Computed values

Crystal & System & Functional & Remark & Shortest Ti–Cl bond [Å] & Largest bonded Ti–Cl distance [Å] & Minimum Ti–O bond distance to the substrate [Å] & Longest Ti–O bond length to the surface [Å] & z − z(top heavy atom of the adsorbate-free surface) [Å] \\
\hline
W(110)-(2×1) with 0.5 ML of O in threefold hollow sites & Ti atom (in Cl3Ti; bonded to 3 Cl, and to 2 O of the surface) of the adsorbed product of the step TiCl4 → TiCl3* + Cl*, coverage 0.88 per nm² & r2SCAN+rVV10 & the product may have lower forms & 2.22 & 2.57 & 1.87 & 1.96 & 1.2 \\